Compound  Symmetry  Theory  Remark  Harmonic average of the effective mass of holes over crystal directions [mₑ]
Ca₂Zr₃O₈  No. 12  SG4  doubtful  2.043